Computed values

## TaNbAl6 [Cmmm]
PET-OMAD-S (machine-learned potential) results
volume: 15.6 Å³ per atom

## ZnSnS2 [Pmmm]
DFT (r2SCAN) results
volume: 20.3 Å³ per atom